Computed values

Formula  Symmetry  Functional  Remark  Energy of mixing from ZrTiO4 and HfTiO4 in the I41md structure [meV/atom]
HfZrTi2O8  Imm2  PBE  doubtful: the cell and its end members may not have kept one structure  0.383